First-principles data

At the ωB97M-V//ωB97X-D3(BJ) level, the unimolecular decomposition of C$_2$N$_2$(g) to NCC(g) and N(g) (parent molecule: cyanogen) (remark: not checked against measurements) shows a BDE at 0 K of 8.63 eV.

According to RPBE ΔSCF on r2SCAN+rVV10 geometries, a surface Ru atom (bonded to 6 Al and 4 Ru, and to B and Cl of the adsorbate; 0.1 Å above the adsorbate-free surface's top heavy atom; one of 2 alike) beside reacted BCl3 (split into BCl2 (on Ru) and Cl (on Al and Ru)) on bare, unpassivated (110) RuAl (adsorption density 1.00 nm⁻²) (remark: its lab check passed, but had no case like this; other products may be lower) has a Ru 3d5/2 BE shift from the substrate signal of 0.25 eV.